Computed values

Compound; Space group; System; expt.; Method; Theoretical energy gap [eV]
Cs1 O6 W2; Fd-3m; +1% (001) biaxial strain; -; PBE; 0.00
WZ aluminum arsenide; -; -; AlAs (F-43m): band gap = 2.17 eV (300 K, indirect); HSE06; 2.43